Q: What does r²SCAN+rVV10 give for InO₂Y in R3̄m, no. 166?
A: The energy of formation is -2.67 eV per atom.

Task: estimate the DFT (r2SCAN) result for Ti3TaC3Sb2 in P21/m.
Answer: energy of formation -0.76 eV per atom

Task: estimate the DFT (r2SCAN) result for In₂Ni₃Sb in P6/mmm, no. 191.
Answer: energy of formation -0.17 eV per atom

Q: What does hybrid DFT (HSE06) give for AlLaO₆SrTi in R3, no. 146?
A: The energy of formation is -3.35 eV per atom.